Simulation summary

HSE06+D3 run on C₁₆H₂₂Br₆F₂N₂Si in P1̄ finished: density = 2.200 g/cm³, mean distance to the nearest neighbour = 1.300 Å, lattice constant a = 7.230 Å, lattice constant b = 8.112 Å, lattice constant c = 10.91 Å, mean distance from the Si site to its 6 nearest neighbours = 2.404 Å
TPSS run on PbBi₂S₄ in Cmcm finished: mean electron effective mass = 0.19 m_e
GW (G0W0@PBEsol) run on MgMoN₂ in P6₃/mmc, (0001) in-plane biaxial strain of +3% finished: computed band gap = 0.7 eV
DFT-PBEsol run on Co₃Mn₂Al₂Ni in P4̄m2 finished: net magnetic moment = 1.1 μB/atom
vdW-DF2 run on La₂NiCd₄Ge₂ in I4/mmm finished: formation energy = -0.4 eV/atom
DFT (LDA) run on Ge2SeTe, sheet, -1.5% uniaxial strain along a shortest lattice vector (remark: doubtful) finished: ionization energy = 4.2 eV
TASK run on AuRhGeS₄ in Imma, (100) in-plane biaxial strain of -1.5% finished: computed band gap = 0.8 eV
HISS run on CaH2S2 in P-3m1 finished: computed band gap = 5.1 eV
r2SCAN+D3(BJ) run on Hf₂TiO₅ in Cmc2₁ finished: largest spin moment on one atom = 1.325 μB
DFT-r2SCAN run on Al₆Sn₅ in R3̄c finished: bulk modulus = 56 GPa
evGW0@PBEsol run on tin(II) bromide (SnBr₂) in Pnma finished: computed band gap = 3.6 eV; vs experimental value: band gap = 3.4 eV
DFT (LDA) run on Ga₂Se₂Te in I4₁md, +1.5% biaxial (001) strain at constant perpendicular cell length finished: computed smallest direct gap = 1.704 eV
LAK run on Ba₂AgB₂O₆ in C2/m finished: computed band gap = 0.0 eV
DFT-HSE06 run on In₂Al₃AsP₄ in R3m finished: computed band gap = 1.5 eV
vdW-DF-cx run on NaLi₂Rh₃S₆ in R3̄ (remark: doubtful) finished: mean electron effective mass = 0.40 m_e
WC run on Rh₂CoAl₃ in Cmmm finished: density of states within about 0.2 eV of the Fermi level = 0.362 states/eV per atom